DFT results

Cd4ZnS3Te2 (Cm) by DFT (r2SCAN) -> mean electron mass 0.12 electron masses
YbNbO4 (I4_1/amd, no. 141) by HLE17 -> mean electron mass 1.18 electron masses
Cs2Rb2HgSb2 (R-3m), +1% biaxial strain in the (0001) plane by hybrid DFT (HSE06) -> mean electron mass 0.27 electron masses
scheelite-type YVO4 (I4_1/a, no. 88) by DFT-PBEsol (remark: doubtful) -> mean electron mass 2.98 electron masses
Nb2MoO8 (Cmm2, no. 35), same cell size and shape as V2MoO8 by PBEsol+U -> mean electron mass 0.70 electron masses
Si2H4O2SSe (Pc, no. 7), external pressure of 2 GPa by optB88-vdW (remark: doubtful: the k-points may have missed a band edge, or a crossing of bands) -> mean electron mass 1.06 electron masses
face-centered cubic Rn by MN15-L -> mean electron mass 0.39 electron masses
Ca2B2SiO7 (P-42_1m, no. 113), ε_[100] = +1%, uniaxial by DFT (r2SCAN) -> mean electron mass 0.57 electron masses
LiNbO2 (P63/mmc), -3% uniaxial strain along [1-100] by DFT-PBEsol -> mean electron mass 1.32 electron masses
Ag2HgZrS2Te2 (C2, no. 5) by DFT-PBEsol (remark: doubtful) -> mean electron mass 0.41 electron masses
C22H12Se4 (P-1) by r2SCAN+D3(BJ) -> mean electron mass 1.97 electron masses
ZnO (P3m1) by DFT (r2SCAN) -> mean electron mass 0.18 electron masses [measured: ZnO (wurtzite, P63mc): electron mass 0.27 m_e]
C6H14Fe2N4O4Te2 (P-1, no. 2) by HISS (remark: doubtful) -> mean electron mass 6.34 electron masses
RbLiMoO4 (P31c) by vdW-DF-cx (remark: doubtful) -> mean electron mass 5.11 electron masses
C5H12N2S (P21/c), at 1 GPa by MS0 (remark: doubtful) -> mean electron mass 3.64 electron masses
C14N2H6TeSe (P1, no. 1) by mTASK (remark: doubtful) -> mean electron mass 0.41 electron masses